DFT results

Crystal & System & Theory & Remark & Result \\
\hline
amorphous HfAl$_2$O$_5$ network & reaction Hf-O + NH3 → Hf-NH2 + H-O of one molecule with one Hf-O bond, single representative site, r(Hf–O) = 2 Å, 7 O on the attacked Hf, 1 Al + 2 Hf on the leaving O, angles to the bond 103°/121° & r2SCAN+rVV10 & a learned potential made the glass; other bonds change too; the attacked bond doesn't fully break & zero-point vibrational energy (ZPVE) correction to the saddle-point energy relative to the free molecule and the gas-free glass 0.03 eV; change in zero-point energy on reaction (from the free molecule and the empty glass) 0.12 eV \\
SiO$_2$ (amorphous, ordinary density, from bond switching) & reaction Si-O + HBr → Si-Br + H-O of one molecule with one Si-O bond, single typical site: bond length 1.6 Å, Si under attack with 4 O neighbors, departing O with 2 Si neighbors and a bond angle of 155° & r2SCAN+rVV10 & the glass is a bond-switching model; the attacked bond doesn't fully break & zero-point vibrational energy (ZPVE) correction to the saddle-point energy relative to the free molecule and the gas-free glass 0.14 eV; change in zero-point energy on reaction (from the free molecule and the empty glass) 0.15 eV \\
amorphous Na$_2$Si$_2$O$_5$ network & reaction Na-O + NH3 → Na-NH2 + H-O of one molecule with one Na-O bond, at a representative 2.33 Å Na–O bond, with the attacked Na coordinated by 5 O, and the leaving O by 1 Si and 3 Na at 94°, 101° and 113° to that bond & r2SCAN+rVV10 & a learned potential made the glass; other bonds change too; the attacked bond doesn't fully break & zero-point vibrational energy (ZPVE) correction to the saddle-point energy relative to the free molecule and the gas-free glass 0.04 eV; change in zero-point energy on reaction (from the free molecule and the empty glass) 0.07 eV \\
amorphous Ta3N5 & reaction Ta-N + HBr → Ta-Br + H-N of one molecule with one Ta-N bond, at one 2.12 Å bond picked as typical, with the attacked Ta bonded to 6 N, and the leaving N to 4 Ta at angles of 88°, 99° and 171° to the bond & r2SCAN+rVV10 & a learned potential made the glass; other bonds change too; leaves out any barrier to the bond's final parting & zero-point vibrational energy (ZPVE) correction to the saddle-point energy relative to the free molecule and the gas-free glass 0.04 eV \\